compound; system; functional; Hirshfeld charge on the Fe atom [e]; Hirshfeld charge on each carbonyl ligand [e]; Hirshfeld charge on the dinitrogen ligand [e]; Hirshfeld spin population on the Fe atom; Hirshfeld spin population on each carbonyl ligand; Hirshfeld spin population on the dinitrogen ligand
gaseous Fe(CO)4(N2)⁺; doublet, cation of: tetracarbonyl(dinitrogen)iron; ωB97X-D3(BJ); 0.10; 0.18; 0.17; 0.99; 0.00; 0.02